| Compound | Symmetry | System | Method | Work function Φ [eV] |
|---|---|---|---|---|
| Y2Pd2In | P4/mbm | (100) surface, 3.8 Å film | r2SCAN+SOC | 3.21 |
| Ru5RhPt2 | P3m1 | (11-20) surface, 6.8 Å film | DFT-PBEsol | 4.76 |